Computed values

We ran r2SCAN+rVV10 on a (101) slab of triclinic Sr4SnN4 [P-1, #2] and found that its surface formation energy is 1.0 J m-2.

We ran r2SCAN on a (010) slab of monoclinic LaPd2In2 [P2_1/m, #11] and found that its surface formation energy is 1.0 J m-2.

We ran r2SCAN on a (221) slab of tetragonal Zr2ZnGa2 [P4/mbm, #127] and found that its surface formation energy is 1.8 J m-2.

When a (0001) slab of trigonal ZnS2O6F2 [P-3, #147] is calculated with r2SCAN+rVV10, the surface formation energy is 0.1 J m-2.

When a (40-1) slab of monoclinic Pd16B3 [C2/c, #15] is calculated with RPBE, the surface formation energy is 1.2 J m-2.

When a (001) slab of tetragonal TiPt12In3 [P4/mmm, #123] is calculated with r2SCAN, the surface formation energy is 1.6 J m-2.

When a (111) slab of tetragonal BaPbP [P4/nmm, #129] is calculated with r2SCAN, the surface formation energy is 0.4 J m-2.

When a (112) slab of orthorhombic Zr15TaO32 [I222, #23] is calculated with r2SCAN (remark: may be polar), the surface formation energy is 1.2 J m-2.

When a (100) slab of monoclinic CuZn3InS5 [Cm, #8] is calculated with r2SCAN (remark: may be polar), the surface formation energy is 0.5 J m-2.

When a (110) slab of tetragonal ZrNi2B2 [I4/mmm, #139] (NSP calculation) is calculated with r2SCAN, the surface formation energy is 2.7 J m-2.

When a (010) slab of monoclinic Ag2HgSiSeS3 [Pc, #7] is calculated with r2SCAN+rVV10, the surface formation energy is 0.3 J m-2.

When a (0001) slab of rhombohedral RbPdCd3 [R-3m, #166] is calculated with r2SCAN+rVV10, the surface formation energy is 0.6 J m-2.